Calculated properties

thermal ALD of Ru on Ru(0001) from Ru(cymene)(tmm), then chd, doses: 10 Pa for 2 s then 100 Pa for 10 s, with 5 s purges, chd: 1,3-cyclohexadiene, cymene: p-cymene, tmm: trimethylenemethane by a mean-field microkinetic model on r2SCAN+rVV10//rev-vdW-DF2 (worse than guessing on published processes) (remark: this model missed its lab check; the model has no sink for the precursor's carbon, so any that stays limits growth; no growth of Ru, with solid C favoured; that may be false, as this functional puts deposition too far uphill) -> net Ru growth per cycle at 100 °C 0.057 atoms/nm², net Ru growth per cycle at 200 °C 0.00 atoms/nm², net Ru growth per cycle at 300 °C 0.00 atoms/nm², net Ru growth per cycle at 400 °C 0.00 atoms/nm²